Computed values

[r2SCAN+rVV10] SbSeTl2 (P4/mmm, #123): formation energy = -0.12 eV/atom
[DFT (r2SCAN)] PtSiY (Pnma, #62): volume = 18.6 Å³/atom